DFT results

| Formula | Space group | Method | Result |
|---|---|---|---|
| Rb2PdF3Cl | Amm2 | r2SCAN | volume per atom 22.4 Å³ per atom |
| Co2PtCu2 | R-3m | SevenNet-0 (machine-learned potential) | heat of formation 0.11 eV/atom |
| Ga2SbP | Pmc21 | GW (G0W0 from HSE06) | calculated minimum direct band gap 1.110 eV |
| CoPd5Ni6 | Pmm2 | PBEsol | net magnetic moment μ 0.61 μB/atom |